Relaxed structures from a DFT study of a Ga vacancy near the interface of Si3N4 on the polar faces of Al0.25Ga0.75N

They can include metastable forms and reference structures, such as a clean host or a free molecule. Learned potentials proposed many of the starting structures, and made any amorphous part.

A periodic cell (Al20Ga54H21N146Si50, charge -1), relaxed in r2SCAN:
291
Lattice="11.4786 0 0 -0.4415 11.4701 0 -0.3003 -0.2072 23.7841" pbc="T T T"
H 7.25 10.333 0.014
N 10.184 1.207 0.437
N 0.041 6.645 0.53
N 9.168 4.413 0.676
N 6.97 1.982 0.78
N 3.811 2.72 0.834
N 0.749 3.558 0.809
N 6.084 5.027 0.768
N 2.137 8.903 0.778
N 10.541 9.689 0.763
N 4.282 11.084 0.773
N 3.103 5.816 0.937
N 8.301 7.376 0.914
N 5.246 8.047 0.908
N 1.603 0.436 1.044
N 7.458 10.434 0.997
Ga 8.72 2.505 1.258
Ga 10.139 7.877 1.337
Al 9.247 10.976 1.3
Ga 6.516 0.282 1.444
Al 0.351 1.737 1.364
Ga 5.669 3.187 1.419
Ga 10.948 4.885 1.406
Ga 7.832 5.579 1.449
Ga 1.792 7.068 1.374
Al 0.82 10.145 1.408
Ga 3.346 0.906 1.542
Ga 2.572 4.108 1.456
Al 4.765 6.276 1.454
Ga 6.987 8.641 1.544
Ga 3.893 9.336 1.491
N 0.149 1.966 3.158
N 0.816 9.826 3.202
N 9.233 10.943 3.214
N 8.748 2.524 3.256
N 10.956 4.89 3.311
N 10.084 7.848 3.289
N 6.558 0.195 3.383
N 3.71 1.017 3.357
N 5.671 3.35 3.365
N 2.58 4.064 3.399
N 7.826 5.556 3.368
N 4.83 6.334 3.372
N 1.759 7.086 3.364
N 3.909 9.316 3.413
N 6.952 8.616 3.45
Ga 10.102 1.242 3.935
Ga 6.974 2.014 3.936
Ga 9.207 4.288 3.94
Al 3.052 5.822 3.93
Ga 10.579 9.686 3.915
Ga 3.894 2.756 4
Ga 0.808 3.523 3.958
Al 6.096 5.069 3.977
Ga -0.027 6.642 3.977
Ga 8.336 7.347 3.974
Al 5.221 8.084 4.011
Al 2.146 8.857 3.983
Ga 7.479 10.434 3.968
Ga 4.346 11.137 4.045
N 10.094 1.235 5.89
N 6.987 1.963 5.91
N 3.906 2.769 5.943
N 0.779 3.56 5.917
N 9.257 4.307 5.897
N 6.115 5.054 5.864
N 3.007 5.846 5.856
N -0.025 6.571 5.937
N 8.341 7.366 5.914
N 5.199 8.134 5.894
N 2.177 8.848 5.892
N 10.541 9.659 5.872
N 7.437 10.458 5.924
N 4.388 11.125 5.997
N 1.71 0.468 6.07
Al 6.557 0.215 6.528
Ga 3.462 0.968 6.535
Ga 0.398 1.74 6.52
Ga 8.766 2.505 6.503
Ga 5.674 3.268 6.533
Ga 2.57 4.052 6.522
Al 10.988 4.813 6.509
Ga 7.883 5.564 6.492
Ga 4.779 6.326 6.516
Al 1.727 7.102 6.484
Ga 10.122 7.888 6.518
Ga 6.984 8.65 6.499
Al 3.896 9.371 6.52
Ga 0.846 10.159 6.51
Ga 9.228 10.924 6.535
N 6.548 0.219 8.437
N 10.994 4.802 8.413
N 7.832 5.561 8.433
N 1.731 7.098 8.38
N 6.949 8.63 8.449
N 3.927 9.332 8.416
N 3.447 1.013 8.538
N 0.411 1.719 8.536
N 8.759 2.51 8.453
N 5.639 3.294 8.497
N 2.615 4.013 8.489
N 4.832 6.321 8.48
N 10.108 7.917 8.468
N 0.85 10.182 8.529
N 9.22 10.921 8.494
Ga 9.204 4.317 9.02
Al 6.113 5.04 9.046
Ga -0.036 6.611 9.017
Ga 8.321 7.366 9.007
Al 5.226 8.096 9.025
Al 1.725 0.461 9.125
Ga 10.093 1.245 9.1
Ga 6.985 2.004 9.085
Al 3.906 2.764 9.097
Ga 0.842 3.524 9.122
Ga 3.024 5.819 9.084
Ga 2.156 8.862 9.104
Ga 7.437 10.413 9.075
Ga 4.316 11.14 9.054
Ga 10.568 9.698 9.178
N 9.196 4.319 10.949
N 6.132 5.01 10.943
N -0.016 6.65 10.946
N 8.347 7.388 10.921
N 5.214 8.092 10.915
N 3.906 2.777 11.003
N 2.966 5.849 11.037
N 7.435 10.415 11.043
N 4.268 11.052 11.003
N 1.696 0.463 11.082
N 10.07 1.302 11.053
N 7.041 1.985 11.064
N 0.819 3.505 11.131
N 2.183 8.81 11.081
N 10.561 9.761 11.209
Ga 10.968 4.874 11.517
Ga 4.785 6.278 11.549
Ga 6.469 0.17 11.581
Al 0.358 1.713 11.637
Al 8.788 2.584 11.572
Ga 5.674 3.238 11.624
Ga 7.864 5.627 11.574
Ga 10.101 7.909 11.596
Ga 6.985 8.602 11.556
Al 3.93 9.273 11.599
Ga 3.484 0.976 11.689
Al 1.67 7.078 11.67
Ga 9.135 11.031 11.744
Ga 2.603 4.065 11.774
Ga 0.947 10.128 11.849
H 0.237 1.519 13.218
H 3.78 1.144 13.282
N 6.087 -0.002 13.413
N 8.936 2.951 13.382
N 10.788 5.208 13.448
N 6.974 8.288 13.447
N 8.07 5.777 13.494
N 5.002 6.115 13.451
N 1.389 7.157 13.546
N 9.987 7.824 13.492
N 4.053 8.697 13.554
N 5.569 3.151 13.72
N 2.945 4.282 13.653
N 9.011 0.004 13.802
N 1.572 9.838 13.812
H 6.54 3.396 13.945
H -0.021 4.541 13.864
Si 9.142 4.571 13.927
H 4.258 9.633 13.944
Si 8.39 7.421 14
Si 5.483 7.624 14.037
Si -0.219 6.847 14.11
Si 4.549 4.661 14.204
H 0.435 2.654 14.283
Si 2.377 8.351 14.309
H 9.311 10.978 14.349
Si 5.574 1.338 14.421
Si 6.946 11.189 14.48
Si 8.822 1.726 14.558
N 0.542 3.39 14.997
N 7.239 1.391 15.13
Si 2.163 3.902 15.112
Si 0.886 10.607 15.103
N 1.512 0.809 15.371
N 10.66 10.649 15.527
N 9.194 4.326 15.597
N 3.358 2.74 15.701
N 8.456 7.863 15.709
N 4.642 0.462 15.762
N 10.081 1.839 15.763
N 5.68 7.659 15.751
N 6.579 10.183 15.786
N 4.699 4.839 15.939
N -0.392 6.796 15.864
Si 10.606 3.459 16.019
N 2.798 8.049 16.002
Si -0.115 0.811 16.129
Si 3.01 1.179 16.137
H 9.039 5.121 16.202
N 1.94 5.256 16.241
Si 7.026 8.594 16.291
Si 9.796 7.588 16.744
Si 4.362 7.932 16.743
N 1.274 10.027 16.746
Si 4.528 3.347 16.831
Si 5.256 10.869 16.772
H 6.408 2.064 16.915
Si 3.433 5.397 17.047
Si 0.489 5.754 16.999
Si -0.377 10.203 17.148
Si 2.498 9.168 17.446
N 4.234 9.579 17.381
N 11.063 4.21 17.461
N 5.685 2.368 17.573
H 6.801 6.048 17.685
N 2.58 1.355 17.784
N 10.289 8.919 17.788
N -0.159 0.319 17.855
N 9.387 6.436 17.936
N 4.046 6.704 17.946
N 6.839 0.127 18.028
N 3.482 4.007 18.047
N 7.071 8.77 18.005
H 2.021 0.62 18.19
N 0.595 6.749 18.435
H 8.728 2.141 18.498
Si 7.916 5.995 18.644
Si 7.356 10.364 18.732
Si 2.662 2.735 18.789
Si 10.046 3.889 18.899
Si 5.899 1.284 19.007
N 9.628 2.208 18.967
N 8.341 4.431 19.191
Si 10.557 6.514 19.221
N 2.096 8.851 19.181
Si 10.346 0.688 19.271
N 8.964 10.673 19.352
Si 10.096 9.298 19.491
Si 6.489 8.129 19.571
Si 4.263 6.28 19.671
N 4.964 -0.059 19.804
N 1.29 3.03 19.822
Si 1.593 7.271 19.789
N 10.918 4.978 19.921
N 3.806 2.303 19.97
N 5.411 4.905 20.012
N 2.553 5.863 20.118
N 7.487 6.865 20.096
N 4.88 7.926 20.121
N 6.389 2.482 20.227
N 9.889 7.773 20.164
N 6.623 9.758 20.169
Si 7.098 4.051 20.295
N 2.127 0.322 20.356
N -0.041 9.893 20.442
Si 1.706 10.066 20.427
Si 1.113 4.659 20.459
Si 3.76 0.743 20.649
Si 4.882 3.373 20.613
Si 4.766 9.743 20.656
Si 1.108 1.596 20.902
N 10.969 0.938 20.986
H -0.402 10.709 20.955
Si 8.686 7.376 21.32
N 0.697 7.373 21.404
H 0.156 8.237 21.367
N 3.122 9.883 21.522
Si 7.244 10.101 21.769
N 8.344 0.293 21.994
N 7.336 4.328 22.032
N 0.77 4.836 22.166
N 9.54 6.034 22.208
N 8.195 8.754 22.16
H 7.543 0.83 22.347
N 4.055 0.943 22.325
N 4.492 3.646 22.266
N 5.513 10.153 22.255
Si 9.784 1.266 22.372
N 1.643 2.277 22.399
N 10.095 3.047 22.358
H 5.454 6.135 22.39
Si -0.166 6.249 22.505
Si 8.947 4.41 22.69
Si 5.751 4.748 22.806
Si 4.034 10.833 22.819
Si 3.411 2.408 22.91
Si 0.356 3.362 22.885
H 1.947 8.644 23.546
H 10.144 9.44 23.527
H 7.941 7.323 23.687
H 4.976 7.895 23.672

A periodic cell (Al20Ga54H21N146Si50, charge -1), relaxed in r2SCAN:
291
Lattice="11.4786 0 0 -0.4415 11.4701 0 -0.3003 -0.2072 23.7841" pbc="T T T"
H 7.176 10.27 0.015
N 10.17 1.15 0.448
N 0.031 6.577 0.524
N 9.16 4.355 0.689
N 6.956 1.926 0.802
N 0.748 3.482 0.826
N 6.072 4.96 0.791
N 4.271 11.03 0.779
N 3.801 2.654 0.855
N 3.096 5.733 0.931
N 8.275 7.304 0.902
N 5.227 7.975 0.907
N 10.576 9.641 0.927
N 1.595 0.339 0.959
N 2.075 8.87 0.974
N 7.43 10.37 0.988
Ga 8.713 2.435 1.272
Ga 10.12 7.79 1.291
Al 9.216 10.926 1.285
Al 0.384 1.622 1.404
Ga 5.644 3.117 1.443
Ga 10.944 4.791 1.425
Ga 1.784 6.975 1.359
Ga 6.49 0.225 1.451
Ga 2.561 4.031 1.484
Ga 7.817 5.505 1.461
Al 4.746 6.205 1.461
Ga 6.972 8.577 1.534
Ga 3.901 9.286 1.486
Ga 3.277 0.837 1.572
Al 0.828 10.193 1.676
N 0.193 1.814 3.201
N 10.046 7.718 3.246
N 9.167 10.894 3.201
N 8.717 2.451 3.28
N 10.945 4.796 3.333
N 1.74 6.957 3.347
N 6.517 0.133 3.394
N 3.554 0.895 3.419
N 5.622 3.268 3.398
N 2.558 3.967 3.435
N 7.797 5.468 3.382
N 4.809 6.258 3.386
N 6.945 8.544 3.446
N 3.927 9.242 3.406
N 0.803 9.848 3.561
Ga 10.392 9.534 3.818
Ga 10.109 1.195 3.922
Ga 6.949 1.951 3.936
Ga 9.194 4.207 3.944
Al 3.036 5.711 3.936
Al 2.209 8.669 3.912
Ga 3.847 2.619 4.016
Ga 0.784 3.381 3.968
Al 6.065 4.981 3.985
Ga -0.046 6.543 3.963
Ga 8.303 7.252 3.965
Al 5.221 8.009 4.006
Ga 7.428 10.381 3.958
Ga 4.296 11.101 4.034
Ga 0.818 10.052 5.596
N 2.226 8.724 5.816
N 10.429 9.567 5.78
N 10.106 1.172 5.913
N 6.971 1.911 5.925
N 9.25 4.247 5.911
N 6.087 4.977 5.879
N 2.994 5.756 5.872
N -0.028 6.494 5.928
N 8.324 7.297 5.91
N 5.2 8.072 5.894
N 7.401 10.41 5.922
N 3.833 2.623 5.997
N 0.774 3.405 5.973
N 4.351 11.078 6.015
Al 6.535 0.17 6.531
Ga 8.752 2.452 6.508
Ga 5.635 3.193 6.543
Al 10.988 4.733 6.512
Ga 7.866 5.502 6.491
Ga 4.767 6.27 6.513
Al 1.72 7.038 6.46
Ga 10.113 7.818 6.487
Ga 6.98 8.598 6.487
Al 3.896 9.315 6.492
Ga 9.198 10.869 6.504
Ga 2.553 3.973 6.551
Ga 3.459 0.842 6.718
Ga 0.333 1.635 6.714
N 1.137 11.407 6.881
N 0.933 10.517 8.332
N 6.551 0.221 8.447
N 10.994 4.829 8.418
N 7.845 5.576 8.435
N 1.727 7.148 8.356
N 10.142 7.968 8.437
N 6.96 8.633 8.441
N 3.954 9.354 8.395
N 8.755 2.518 8.463
N 5.651 3.309 8.51
N 2.616 4.04 8.526
N 4.836 6.327 8.479
N 9.209 10.959 8.468
N 3.502 1.072 8.654
N 0.395 1.798 8.662
Ga 9.206 4.328 9.025
Al 6.127 5.055 9.049
Ga -0.033 6.642 9.001
Ga 8.342 7.387 8.994
Al 5.238 8.099 9.015
Ga 2.171 8.946 8.978
Ga 10.07 1.268 9.145
Ga 6.984 2.01 9.097
Ga 3.027 5.859 9.085
Ga 10.594 9.783 9.053
Ga 7.441 10.415 9.07
Ga 4.344 11.15 9.101
Al 3.936 2.824 9.154
Ga 0.84 3.599 9.179
Al 1.769 0.63 9.255
N 6.145 5.032 10.946
N -0.017 6.675 10.926
N 8.362 7.413 10.906
N 5.217 8.11 10.903
N 9.202 4.334 10.953
N 2.968 5.892 11.037
N 2.161 8.873 10.989
N 7.449 10.427 11.037
N 4.278 11.069 11.035
N 10.067 1.321 11.082
N 7.043 2 11.076
N 3.919 2.822 11.052
N 10.605 9.799 11.123
N 1.713 0.521 11.159
N 0.823 3.548 11.177
Ga 10.964 4.912 11.534
Ga 6.99 8.616 11.549
Ga 6.489 0.181 11.602
Al 8.784 2.606 11.59
Ga 7.878 5.653 11.573
Ga 4.793 6.296 11.552
Al 1.664 7.127 11.633
Ga 10.116 7.952 11.563
Al 3.923 9.286 11.575
Ga 3.519 1.016 11.737
Al 0.346 1.76 11.684
Ga 5.695 3.268 11.657
Ga 9.147 11.043 11.738
Ga 2.606 4.114 11.805
Ga 0.959 10.163 11.856
H 3.832 1.175 13.326
H 0.199 1.54 13.254
N 6.101 -0.001 13.424
N 8.939 2.971 13.393
N 6.977 8.303 13.436
N 10.789 5.236 13.455
N 8.083 5.802 13.49
N 5.011 6.124 13.452
N 1.388 7.189 13.514
N 9.995 7.863 13.466
N 4.05 8.705 13.53
N 5.587 3.167 13.738
N 2.956 4.304 13.672
N 9.023 0.009 13.802
N 1.579 9.856 13.803
H -0.016 4.572 13.872
Si 9.146 4.593 13.938
H 4.257 9.645 13.911
H 6.554 3.41 13.979
Si 8.399 7.448 13.992
Si 5.488 7.636 14.033
Si -0.217 6.878 14.1
Si 4.56 4.674 14.22
H 0.435 2.668 14.282
Si 2.384 8.361 14.303
Si 5.579 1.34 14.431
H 9.324 10.989 14.354
Si 6.96 11.194 14.492
Si 8.831 1.736 14.563
N 0.544 3.407 14.991
N 7.251 1.396 15.136
Si 2.168 3.908 15.123
Si 0.889 10.612 15.104
N 1.514 0.813 15.371
N 10.663 10.65 15.528
N 9.198 4.337 15.603
N 3.362 2.74 15.703
N 5.683 7.666 15.743
N 8.464 7.873 15.702
N 4.648 0.46 15.765
N 10.091 1.844 15.763
N 6.587 10.184 15.791
N -0.387 6.807 15.855
Si 10.611 3.465 16.02
N 4.706 4.84 15.951
N 2.803 8.049 15.989
Si -0.111 0.81 16.139
Si 3.015 1.179 16.139
H 9.049 5.125 16.22
N 1.944 5.26 16.247
Si 7.031 8.595 16.295
Si 9.798 7.587 16.747
Si 4.364 7.927 16.742
N 1.276 10.019 16.741
Si 4.533 3.343 16.838
Si 5.26 10.865 16.781
H 6.419 2.064 16.929
Si 0.49 5.756 16.999
Si 3.435 5.391 17.059
Si -0.375 10.197 17.151
Si 2.499 9.16 17.45
N 4.235 9.572 17.38
N 11.067 4.209 17.461
N 5.686 2.362 17.58
H 6.805 6.03 17.68
N 2.585 1.346 17.783
N 10.292 8.913 17.791
N -0.156 0.312 17.859
N 9.388 6.427 17.93
N 4.047 6.701 17.948
N 6.838 0.118 18.036
N 7.072 8.76 18.006
N 3.481 3.997 18.051
H 2.041 0.604 18.197
N 0.592 6.743 18.435
H 8.717 2.131 18.536
Si 7.918 5.979 18.642
Si 7.356 10.354 18.742
Si 2.668 2.72 18.795
Si 10.05 3.876 18.903
Si 5.89 1.272 19.019
N 9.636 2.197 18.967
N 8.343 4.418 19.195
Si 10.557 6.5 19.222
N 2.094 8.836 19.181
Si 10.35 0.675 19.282
N 8.966 10.662 19.353
Si 10.096 9.284 19.499
Si 6.49 8.113 19.574
Si 4.265 6.264 19.679
N 4.964 -0.085 19.808
N 1.296 3.009 19.821
Si 1.592 7.254 19.794
N 10.923 4.964 19.922
N 3.824 2.275 19.96
N 5.407 4.885 20.023
N 2.553 5.846 20.118
N 7.486 6.844 20.093
N 4.883 7.907 20.125
N 6.395 2.465 20.233
N 9.882 7.755 20.165
N 6.628 9.738 20.174
Si 7.098 4.036 20.304
N 2.131 0.301 20.351
Si 1.706 10.047 20.435
Si 1.115 4.632 20.468
N -0.04 9.871 20.451
Si 4.884 3.349 20.628
Si 3.763 0.719 20.655
Si 4.765 9.721 20.664
Si 1.114 1.572 20.91
N 10.974 0.915 20.991
H -0.399 10.685 20.968
Si 8.682 7.35 21.326
N 0.687 7.339 21.406
H 0.146 8.203 21.375
N 3.119 9.854 21.525
Si 7.243 10.074 21.781
N 8.344 0.263 21.994
N 7.333 4.296 22.044
N 0.764 4.795 22.172
N 9.532 5.997 22.208
N 8.187 8.722 22.17
H 7.542 0.804 22.341
N 4.06 0.911 22.328
N 4.488 3.605 22.28
N 5.509 10.125 22.259
Si 9.786 1.227 22.391
N 1.657 2.261 22.392
N 10.097 3.009 22.373
H 5.453 6.087 22.421
Si -0.175 6.202 22.501
Si 8.946 4.367 22.702
Si 5.745 4.697 22.828
Si 4.023 10.798 22.829
Si 3.402 2.362 22.929
Si 0.363 3.316 22.902
H 7.892 7.23 23.675
H 4.958 7.809 23.67
H 1.755 8.754 23.738
H 10.416 9.48 23.698

A periodic cell (Al20Ga54H21N146Si50, charge +1), relaxed in r2SCAN:
291
Lattice="11.4786 0 0 -0.4415 11.4701 0 -0.3003 -0.2072 23.7841" pbc="T T T"
H 7.315 10.321 0.015
N 10.231 1.202 0.473
N 0.054 6.645 0.538
N 9.19 4.416 0.681
N 7.017 1.992 0.772
N 0.767 3.536 0.839
N 6.103 5.04 0.764
N 2.137 8.914 0.845
N 10.596 9.708 0.826
N 4.328 11.094 0.791
N 3.856 2.712 0.853
N 8.319 7.383 0.913
N 5.253 8.052 0.906
N 1.702 0.443 1.041
N 3.111 5.807 0.963
N 7.492 10.429 1.003
Ga 8.772 2.505 1.233
Ga 10.157 7.883 1.322
Al 9.274 10.98 1.307
Ga 6.566 0.288 1.397
Al 0.432 1.692 1.407
Ga 5.716 3.202 1.374
Ga 2.585 4.096 1.444
Ga 10.967 4.886 1.395
Ga 7.852 5.584 1.432
Al 4.776 6.279 1.439
Ga 1.801 7.062 1.365
Ga 3.403 0.905 1.521
Ga 6.999 8.64 1.527
Ga 3.909 9.339 1.484
Al 0.867 10.209 1.49
N 0.243 1.867 3.248
N 9.217 10.944 3.234
N 8.77 2.529 3.25
N 5.664 3.327 3.343
N 10.968 4.881 3.31
N 10.083 7.848 3.288
N 0.829 9.934 3.328
N 6.533 0.219 3.356
N 2.601 4.001 3.402
N 7.822 5.55 3.36
N 4.83 6.346 3.367
N 1.761 7.08 3.375
N 6.944 8.621 3.44
N 3.892 9.373 3.418
Ga 10.095 1.249 3.912
Ga 7.002 2.026 3.897
Ga 3.921 2.654 3.904
Ga 0.798 3.519 3.929
Ga 9.21 4.294 3.925
Al 3.061 5.798 3.897
Ga 10.549 9.665 3.903
Ga 7.452 10.436 3.944
Ga 4.29 11.257 3.928
Al 6.087 5.066 3.952
Ga -0.031 6.637 3.965
Ga 8.326 7.345 3.952
Al 5.213 8.105 3.995
Al 2.139 8.843 3.971
N 1.748 0.462 4.468
N 1.586 0.424 5.634
N 6.1 5.048 5.843
N 3.005 5.823 5.836
N 10.07 1.223 5.89
N 6.973 1.959 5.885
N 3.882 2.729 5.877
N 0.772 3.564 5.909
N 9.25 4.303 5.891
N -0.033 6.574 5.933
N 8.32 7.358 5.9
N 5.183 8.137 5.881
N 2.169 8.838 5.894
N 10.512 9.651 5.88
N 7.42 10.451 5.907
N 4.351 11.143 5.926
Al 6.567 0.21 6.501
Ga 8.727 2.517 6.5
Ga 5.681 3.28 6.507
Ga 2.569 4.048 6.506
Al 10.968 4.833 6.507
Ga 7.868 5.559 6.484
Ga 4.773 6.325 6.505
Al 1.728 7.06 6.477
Ga 10.082 7.853 6.522
Ga 6.97 8.641 6.494
Al 3.894 9.367 6.504
Ga 9.193 10.913 6.547
Ga 0.21 1.896 6.605
Ga 0.768 9.921 6.597
Ga 3.691 1.028 6.651
N 6.521 0.214 8.41
N 8.749 2.501 8.442
N 10.989 4.788 8.405
N 7.821 5.551 8.421
N 1.725 7.094 8.369
N 6.94 8.625 8.438
N 3.92 9.335 8.394
N 3.413 0.998 8.521
N 0.412 1.696 8.501
N 5.616 3.281 8.468
N 2.61 4.001 8.468
N 4.824 6.315 8.464
N 10.102 7.91 8.465
N 0.84 10.189 8.496
N 9.201 10.912 8.493
Ga 9.194 4.314 9.026
Al 6.103 5.033 9.046
Ga -0.042 6.602 9.025
Ga 8.306 7.356 9.013
Al 5.221 8.087 9.024
Ga 10.059 1.227 9.12
Ga 6.97 1.997 9.086
Al 3.895 2.778 9.122
Ga 0.844 3.534 9.141
Ga 3.023 5.815 9.087
Ga 2.167 8.844 9.12
Ga 7.414 10.404 9.085
Ga 4.322 11.11 9.089
Al 1.702 0.446 9.161
Ga 10.534 9.687 9.205
N 9.191 4.312 10.944
N 6.122 4.995 10.937
N -0.019 6.64 10.942
N 8.338 7.38 10.917
N 5.203 8.088 10.908
N 10.064 1.295 11.049
N 3.898 2.759 11.003
N 2.961 5.837 11.03
N 7.421 10.414 11.042
N 4.258 11.049 11.009
N 1.673 0.447 11.062
N 7.033 1.981 11.051
N 0.815 3.49 11.124
N 2.176 8.806 11.072
N 10.553 9.752 11.205
Ga 10.961 4.866 11.531
Ga 6.461 0.173 11.602
Al 8.781 2.582 11.579
Ga 5.667 3.227 11.642
Ga 7.855 5.619 11.585
Ga 4.781 6.271 11.559
Ga 10.092 7.893 11.605
Ga 6.978 8.594 11.564
Al 3.926 9.264 11.619
Ga 3.456 0.963 11.719
Al 0.348 1.7 11.654
Al 1.666 7.066 11.678
Ga 2.602 4.058 11.794
Ga 9.121 11.024 11.771
Ga 0.938 10.112 11.879
H 0.239 1.485 13.226
H 3.621 1.095 13.283
N 6.094 0.03 13.429
N 8.943 2.945 13.381
N 10.793 5.2 13.45
N 6.977 8.283 13.445
N 8.072 5.77 13.495
N 5.007 6.113 13.451
N 1.391 7.153 13.543
N 9.989 7.817 13.493
N 4.056 8.697 13.554
N 5.578 3.142 13.729
N 2.954 4.279 13.657
N 9.027 -0.007 13.797
N 1.568 9.832 13.808
H 6.551 3.399 13.938
H -0.018 4.533 13.875
Si 9.146 4.566 13.937
Si 8.392 7.417 14.01
Si 5.488 7.622 14.047
H 4.255 9.629 13.956
Si -0.215 6.842 14.12
Si 4.556 4.662 14.218
H 0.452 2.647 14.303
Si 2.379 8.343 14.32
H 9.327 10.97 14.356
Si 5.633 1.357 14.48
Si 6.962 11.182 14.488
Si 8.851 1.724 14.568
N 0.553 3.396 14.998
Si 2.175 3.903 15.125
Si 0.894 10.608 15.108
N 7.279 1.386 15.156
N 1.529 0.809 15.376
N 10.669 10.653 15.529
N 9.203 4.319 15.602
N 3.375 2.743 15.707
N 8.463 7.857 15.713
N 4.667 0.475 15.774
N 10.105 1.839 15.764
N 5.688 7.659 15.755
N 6.59 10.178 15.789
N 4.71 4.842 15.946
N -0.384 6.793 15.867
Si 10.621 3.461 16.03
N 2.807 8.048 16.003
Si -0.096 0.809 16.142
Si 3.026 1.184 16.146
H 9.034 5.107 16.213
N 1.951 5.259 16.245
Si 7.036 8.59 16.302
N 1.281 10.02 16.744
Si 4.542 3.351 16.845
Si 9.804 7.584 16.752
Si 4.37 7.932 16.75
Si 5.272 10.867 16.786
H 6.441 2.085 16.946
Si 0.501 5.755 17.008
Si 3.442 5.399 17.058
Si -0.369 10.198 17.151
N 4.242 9.58 17.382
N 11.078 4.211 17.47
Si 2.506 9.169 17.455
N 5.701 2.377 17.59
H 6.812 6.045 17.696
N 2.595 1.357 17.792
N 10.296 8.917 17.793
N -0.143 0.315 17.862
N 9.399 6.432 17.942
N 6.852 0.125 18.036
N 4.055 6.706 17.955
N 7.081 8.771 18.013
N 3.492 4.009 18.056
H 2.037 0.62 18.197
N 0.607 6.751 18.441
H 8.744 2.14 18.518
Si 7.929 5.992 18.653
Si 7.372 10.364 18.742
Si 2.674 2.736 18.799
Si 10.064 3.887 18.911
Si 5.914 1.281 19.019
N 9.648 2.207 18.98
N 8.357 4.428 19.199
Si 10.569 6.513 19.227
N 2.109 8.853 19.191
Si 10.364 0.685 19.281
N 8.979 10.673 19.363
Si 10.11 9.297 19.499
Si 6.502 8.126 19.579
Si 4.274 6.28 19.681
N 4.98 -0.064 19.817
N 1.303 3.029 19.831
Si 1.607 7.271 19.795
N 10.933 4.979 19.934
N 3.818 2.303 19.981
N 5.424 4.904 20.03
N 2.566 5.862 20.13
N 7.5 6.863 20.105
N 4.894 7.926 20.131
N 6.404 2.477 20.242
N 9.902 7.772 20.172
N 6.64 9.756 20.18
Si 7.114 4.046 20.299
N 2.143 0.321 20.368
Si 1.718 10.065 20.439
Si 1.129 4.657 20.473
N -0.027 9.891 20.453
Si 4.897 3.37 20.624
Si 3.775 0.743 20.655
Si 4.782 9.737 20.666
Si 1.13 1.598 20.914
N 10.991 0.937 21.001
H -0.388 10.705 20.967
Si 8.698 7.376 21.326
N 0.71 7.373 21.414
H 0.166 8.236 21.374
N 3.137 9.879 21.539
Si 7.265 10.097 21.777
N 8.374 0.285 22.021
N 7.353 4.329 22.038
N 0.781 4.832 22.186
N 9.554 6.034 22.219
N 8.208 8.748 22.182
H 7.567 0.839 22.333
N 4.075 0.943 22.335
N 4.508 3.646 22.283
N 5.531 10.149 22.272
Si 9.816 1.258 22.378
N 1.669 2.29 22.408
N 10.114 3.039 22.382
H 5.467 6.149 22.394
Si -0.154 6.247 22.5
Si 8.966 4.41 22.687
Si 5.768 4.76 22.791
Si 4.049 10.832 22.815
Si 3.423 2.404 22.908
Si 0.375 3.353 22.902
H 1.897 8.701 23.606
H 10.269 9.489 23.585
H 7.96 7.338 23.685
H 4.977 7.908 23.668
